{"compound": "Ru(0001) (clean surface)", "system": "reaction Ru(acac)2(CO)2 → Ru(acac)(CO)2* + acac* (Ru(acac)2(CO)2 = bis(acetylacetonato)dicarbonylruthenium) at a full inhibitor layer of butanethiol (bound by BuSH → C4H9S* + ½ H2; 5.7 per nm²), 1.57 nm² cell, gas at 10 Pa", "method": "transition-state theory on rev-vdW-DF2//r2SCAN+rVV10", "remark": "not checked against measurements; a structure isn't fully relaxed; a surface atom is drawn up, over an unknown barrier; from a constrained structure, not a true saddle; with estimated vibrations", "log10 of the forward rate constant from the adsorbed state (s⁻¹) at 250 °C": -65.4}
{"compound": "bare TiN(100)", "system": "reaction Ru(tmm)(CO)3 → Ru(tmm)(CO)2* + CO* (Ru(tmm)(CO)3 = tricarbonyl(trimethylenemethane)ruthenium) at a full inhibitor layer of imidazole (bound by imidazole → C3H3N2* + ½ H2; 3.9 per nm²), less one molecule per cell,, 1.78 nm² cell, gas at 10 Pa", "method": "transition-state theory on optB88-vdW//r2SCAN+rVV10", "remark": "not checked against measurements; from a constrained structure, not a true saddle; the inhibitors move aside, over an unknown barrier; the top may be a constrained point on the way into the layer; with estimated vibrations", "log10 of the forward rate constant from the adsorbed state (s⁻¹) at 250 °C": 2.5, "log10 of the rate constant of the reverse reaction in s⁻¹ at 250 °C": 4.2, "log10 of the one-way (forward) rate per site in s⁻¹ at 250 °C, with no reverse reaction": 0.9}
{"compound": "non-crystalline Si3N4 with 4.3 surface NH2 and 4.3 surface NH per square nanometer", "system": "reaction [C7H5O2]* + Hf(NMe2)4 → NMe2* + [C7H5O2]Hf(NMe2)3 (Hf(NMe2)4 = tetrakis(dimethylamido)hafnium) at a full inhibitor layer of benzoic acid (bound by PhCOOH + NH2* → C7H5O2* + NH3; 4.3 per nm²), less one molecule per cell,, 1.16 nm² cell, gas at 10 Pa", "method": "transition-state theory on HSE06-D3(BJ)//r2SCAN+rVV10", "remark": "not checked against measurements; from a constrained structure, not a true saddle; its edge-sharing tetrahedra may be unusually reactive; one patch of a glass that a learned potential made; the slab has a lower form; with estimated vibrations", "log10 of the forward rate constant from the adsorbed state (s⁻¹) at 250 °C": -36.8}
{"compound": "amorphous Ta2O5 surface with an OH density of 4.7 nm⁻²", "system": "reaction MoCp2H2 → MoH(C5H5)2* + H* (MoCp2H2 = bis(cyclopentadienyl)dihydridomolybdenum), 1.27 nm² cell, gas at 10 Pa", "method": "transition-state theory on rev-vdW-DF2//r2SCAN+rVV10", "remark": "this method missed its lab check on sticking probabilities; one patch of a glass that a learned potential made; the slab has a lower form; with estimated vibrations", "log10 of the forward rate constant from the adsorbed state (s⁻¹) at 250 °C": -2.8}
{"compound": "amorphous HfO2 surface with an OH density of 6.7 nm⁻²", "system": "reaction O-H* + HfCp(NMe2)3 → O-Hf(C5H5)(NMe2)2* + HNMe2 (HfCp(NMe2)3 = (cyclopentadienyl)tris(dimethylamido)hafnium) at a full inhibitor layer of trimethoxy(phenyl)silane (bound by SiPh(OMe)3 + H* → SiC8H11O2* + CH4O; 2.5 per nm²), 1.19 nm² cell, gas at 10 Pa", "method": "transition-state theory on ωB97M-V//r2SCAN+rVV10", "remark": "not checked against measurements; a structure isn't fully relaxed; from a constrained structure, not a true saddle; one patch of a glass that a learned potential made; with estimated vibrations", "log10 of the forward rate constant from the adsorbed state (s⁻¹) at 250 °C": -46.4}
{"compound": "a-Si2N2O (NH2: 1.7 nm⁻², OH: 3.4 nm⁻², NH: 3.4 nm⁻²)", "system": "reaction N-H* + Hf(NMe2)4 → N-Hf(NMe2)3* + HNMe2 (Hf(NMe2)4 = tetrakis(dimethylamido)hafnium) at a full inhibitor layer of (dimethylamino)trimethylsilane (bound by SiMe3(NMe2) + H* → SiC3H9* + C2H7N; 2.5 per nm²), less one molecule per cell,, 1.18 nm² cell, gas at 10 Pa", "method": "transition-state theory on optB88-vdW//r2SCAN+rVV10", "remark": "not checked against measurements; its edge-sharing tetrahedra may be unusually reactive; one patch of a glass that a learned potential made; the slab has a lower form; with estimated vibrations", "log10 of the forward rate constant from the adsorbed state (s⁻¹) at 250 °C": -8.6}
{"compound": "amorphous SiO2 surface with an OH density of 4.1 nm⁻²", "system": "reaction O-H* + Ru(tmm)(CO)3 → O-Ru(CO)3(tmm·H)* (Ru(tmm)(CO)3 = tricarbonyl(trimethylenemethane)ruthenium) at a full inhibitor layer of benzoic acid (bound by PhCOOH + OH* → C7H5O2* + H2O; 3.4 per nm²), less one molecule per cell,, 1.45 nm² cell, gas at 10 Pa", "method": "transition-state theory on HSE06-D3(BJ)//r2SCAN+rVV10", "remark": "not checked against measurements; one patch of a glass that a learned potential made; the slab has a lower form; with estimated vibrations", "log10 of the forward rate constant from the adsorbed state (s⁻¹) at 250 °C": -7.8}
{"compound": "GaN(0001) surface terminated by OH on three quarters of the top Ga and by H2O on the remaining quarter", "system": "reaction O-H* + MoO2Cl2 → O-MoOCl2(OH)*, 1.05 nm² cell, gas at 10 Pa", "method": "transition-state theory on ωB97M-V//r2SCAN+rVV10", "remark": "r2SCAN+rVV10 missed its lab check on sticking probabilities; includes a rearrangement of the surface; other bonds change too; the polar slab has an unscreened field; the slab has a lower form; with estimated vibrations", "log10 of the forward rate constant from the adsorbed state (s⁻¹) at 250 °C": 4.9}
{"compound": "Cu(100) (clean surface)", "system": "reaction Hf(NEtMe)4 → C12H31HfN4* + H* (by C-H scission; Hf(NEtMe)4 = tetrakis(ethylmethylamido)hafnium), 1.01 nm² cell, gas at 10 Pa", "method": "transition-state theory on optB88-vdW//r2SCAN+rVV10", "remark": "r2SCAN+rVV10 missed its lab check on sticking probabilities; crowded by its periodic images", "log10 of the forward rate constant from the adsorbed state (s⁻¹) at 250 °C": 4.7, "log10 of the rate constant of the reverse reaction in s⁻¹ at 250 °C": 6.8, "lg of the reactive collision probability at the surface at 250 °C": -1.1}
{"compound": "amorphous Al2O3 surface with an OH density of 7.2 nm⁻²", "system": "reaction GeCl4 → GeCl3* + Cl* (with one of the surface's OH pulled off it and onto the Ge, so that the unit has no bond to the surface), 1.11 nm² cell, gas at 10 Pa", "method": "transition-state theory on optB88-vdW//r2SCAN+rVV10", "remark": "r2SCAN+rVV10 missed its lab check on sticking probabilities; a lower path may exist; includes a surface proton's move; one patch of a glass that a learned potential made; the saddle may be that of another motion; the slab has a lower form; with estimated vibrations", "log10 of the forward rate constant from the adsorbed state (s⁻¹) at 250 °C": 4.4}
{"compound": "amorphous MoO3 with 4.1 OH per nm² (a model of molybdenum's native oxide)", "system": "reaction O-H* + MoO2Cl2 → O-MoO2Cl* + HCl at a full inhibitor layer of ethanol (bound by EtOH + OH* → C2H5O* + H2O; 3.4 per nm²), 1.46 nm² cell, gas at 10 Pa", "method": "transition-state theory on ωB97M-V//r2SCAN+rVV10", "remark": "not checked against measurements; from a constrained structure, not a true saddle; one patch of a glass that a learned potential made; with estimated vibrations", "log10 of the forward rate constant from the adsorbed state (s⁻¹) at 400 °C": 4.8}
{"compound": "wurtzite-structure (B4) CoO(0001) with 5.7 bridging OH per nm², standing in for the native oxide of cobalt", "system": "reaction O-[C4H12NSi]* + Hf(NMe2)4 → O-Hf(NMe2)3* + [C4H12NSi]NMe2 (Hf(NMe2)4 = tetrakis(dimethylamido)hafnium) at a full inhibitor layer of bis(dimethylamino)dimethylsilane (bound by SiMe2(NMe2)2 + H* → SiC4H12N* + C2H7N; 2.8 per nm²), 1.40 nm² cell, gas at 10 Pa", "method": "transition-state theory on HSE06-D3(BJ)//r2SCAN+rVV10", "remark": "not checked against measurements; from a constrained structure, not a true saddle; other bonds change too; with estimated vibrations", "log10 of the forward rate constant from the adsorbed state (s⁻¹) at 250 °C": -37.6, "lg of the reactive collision probability at the surface at 250 °C": -51.4}
{"compound": "(2×1)-O/W(110) with 1/2 ML of O at 3-fold sites", "system": "reaction [C6H6N]* + Hf(NMe2)4 → NMe2* + [C6H6N]Hf(NMe2)3 (Hf(NMe2)4 = tetrakis(dimethylamido)hafnium) at a full inhibitor layer of aniline (bound by aniline → C6H6N* + ½ H2; 3.5 per nm²), less one molecule per cell,, 1.70 nm² cell, gas at 10 Pa", "method": "transition-state theory on rev-vdW-DF2//r2SCAN+rVV10", "remark": "not checked against measurements; from a constrained structure, not a true saddle; with estimated vibrations", "log10 of the forward rate constant from the adsorbed state (s⁻¹) at 250 °C": -13.6}
{"compound": "bare Pt(111)", "system": "reaction Ru(tmm)(CO)3 → Ru(tmm)(CO)2* + CO* (Ru(tmm)(CO)3 = tricarbonyl(trimethylenemethane)ruthenium) at a full inhibitor layer of butylphosphonic acid (bound by BuPO3H2 → PC4H10O3* + ½ H2; 4.8 per nm²), 1.67 nm² cell, gas at 10 Pa", "method": "transition-state theory on rev-vdW-DF2//r2SCAN+rVV10", "remark": "not checked against measurements; from a constrained structure, not a true saddle; the inhibitors move aside, over an unknown barrier; with estimated vibrations", "log10 of the forward rate constant from the adsorbed state (s⁻¹) at 250 °C": -21.2}
{"compound": "amorphous WO3 with an OH density of 4.1 nm⁻², as a model of native W oxide", "system": "reaction O-H* + Ru(EtCp)(NC4H4) → O-Ru(NC4H4)* + EtCpH (Ru(EtCp)(NC4H4) = (ethylcyclopentadienyl)(pyrrolyl)ruthenium), 1.46 nm² cell, gas at 10 Pa", "method": "transition-state theory on optB88-vdW//r2SCAN+rVV10", "remark": "r2SCAN+rVV10 missed its lab check on sticking probabilities; a lower path may exist; one patch of a glass that a learned potential made", "log10 of the forward rate constant from the adsorbed state (s⁻¹) at 250 °C": -0.3}
{"compound": "bare CoSi2(111), ending in a Si-Co-Si trilayer", "system": "reaction Hf(NMe2)4 → Hf(NMe2)3* + NMe2* (Hf(NMe2)4 = tetrakis(dimethylamido)hafnium) at a full inhibitor layer of butanethiol (bound by BuSH → C4H9S* + H*; 3.6 per nm²), 1.10 nm² cell, gas at 10 Pa", "method": "transition-state theory on optB88-vdW//r2SCAN+rVV10", "remark": "not checked against measurements; a surface atom is drawn up, over an unknown barrier; from a constrained structure, not a true saddle; with estimated vibrations", "log10 of the forward rate constant from the adsorbed state (s⁻¹) at 250 °C": -44.2}
{"compound": "Si(100)-(2×1), with one H on each dimer atom, carrying the product of Si-H* + Ru(tmm)(CO)3 → Si-Ru(CO)3(tmm·H)*", "system": "reaction Ru(CO)3(tmm·H)* + H2 → Ru(CO)2(tmm·H)(H2)* + CO, 1.18 nm² cell, gas at 10 Pa", "method": "transition-state theory on optB88-vdW//r2SCAN+rVV10", "remark": "not checked against measurements; from a constrained structure, not a true saddle; the precursor's own reaction is doubtful; with estimated vibrations", "log10 of the forward rate constant from the adsorbed state (s⁻¹) at 250 °C": -2.2}
{"compound": "clean (110)-oriented NiAl surface", "system": "reaction Ru(tmm)(CO)3 → Ru(CO)3* + tmm* (Ru(tmm)(CO)3 = tricarbonyl(trimethylenemethane)ruthenium), 0.92 nm² cell, gas at 10 Pa", "method": "transition-state theory on rev-vdW-DF2//r2SCAN+rVV10", "remark": "this method missed its lab check on sticking probabilities; a higher saddle may lie on the way; the adsorbed molecule has a nearly broken bond; the saddle covers only part of the step; the saddle may be that of another motion", "log10 of the forward rate constant from the adsorbed state (s⁻¹) at 250 °C": 9.6}
{"compound": "Si-OH/Ge-H-terminated Si0.5Ge0.5(100), every dimer having OH on its Si and H on its Ge, on alternate sides of the row", "system": "reaction Ge-H* + Hf(NMe2)4 → Ge-Hf(NMe2)3* + HNMe2 (Hf(NMe2)4 = tetrakis(dimethylamido)hafnium), 1.22 nm² cell, gas at 10 Pa", "method": "transition-state theory on HSE06-D3(BJ)//r2SCAN+rVV10", "remark": "r2SCAN+rVV10 missed its lab check on sticking probabilities; one random arrangement of the alloy; with estimated vibrations", "log10 of the forward rate constant from the adsorbed state (s⁻¹) at 250 °C": 7.3}
{"compound": "H-passivated Ge(100)-2×1 with each dimer atom bonded to one H", "system": "reaction MoO2Cl2 → MoO2Cl* + Cl*, 1.28 nm² cell, gas at 10 Pa", "method": "transition-state theory on rev-vdW-DF2//r2SCAN+rVV10", "remark": "this method missed its lab check on sticking probabilities; a lower path may exist; with estimated vibrations", "log10 of the forward rate constant from the adsorbed state (s⁻¹) at 250 °C": -2.5}
{"compound": "a-TiO2:OH (4.1 per nm²) with O-Ru(cymene)(chd·H)* from the O-H* + Ru(cymene)(chd) step", "system": "reaction Ru(cymene)(chd·H)* + H2 → Ru(chd·H)(H2)* + cymene (with the co-reactant's H-H bond parted), 1.46 nm² cell, gas at 10 Pa", "method": "transition-state theory on rev-vdW-DF2//r2SCAN+rVV10", "remark": "not checked against measurements; a lower path may exist; an approximate top, which may be no true saddle; one patch of a glass that a learned potential made; with estimated vibrations", "log10 of the forward rate constant from the adsorbed state (s⁻¹) at 250 °C": -5.1}
{"compound": "Co(0001) (clean surface)", "system": "reaction HfCp2Me2 → C12H15Hf* + H* (by C-H scission; HfCp2Me2 = bis(cyclopentadienyl)dimethylhafnium), 0.84 nm² cell, gas at 10 Pa", "method": "transition-state theory on rev-vdW-DF2//r2SCAN+rVV10", "remark": "this method missed its lab check on sticking probabilities; crowded by its periodic images", "log10 of the forward rate constant from the adsorbed state (s⁻¹) at 250 °C": 12.8, "lg of the reactive collision probability at the surface at 250 °C": 0.0}
{"compound": "ZnO(0001) (wurtzite, hydroxylated, bridging OH 5.6/nm²)", "system": "reaction O-[C3H9Si]* + HfCl4 → O-HfCl3* + [C3H9Si]Cl at a full inhibitor layer of (dimethylamino)trimethylsilane (bound by SiMe3(NMe2) + H* → SiC3H9* + C2H7N; 2.8 per nm²), less one molecule per cell,, 1.44 nm² cell, gas at 10 Pa", "method": "transition-state theory on optB88-vdW//r2SCAN+rVV10", "remark": "not checked against measurements; an unconfirmed saddle; the polar slab has an unscreened field; with estimated vibrations", "log10 of the forward rate constant from the adsorbed state (s⁻¹) at 250 °C": -10.4}
{"compound": "Mo(110) (clean surface)", "system": "reaction Mo(CO)6 → Mo(CO)5* + CO* at a full inhibitor layer of acetic acid (bound by AcOH → C2H3O* + O* + ½ H2; 3.9 per nm²), 1.54 nm² cell, gas at 10 Pa", "method": "transition-state theory on rev-vdW-DF2//r2SCAN+rVV10", "remark": "not checked against measurements; from a constrained structure, not a true saddle; other bonds change too; with estimated vibrations", "log10 of the forward rate constant from the adsorbed state (s⁻¹) at 250 °C": -2.3}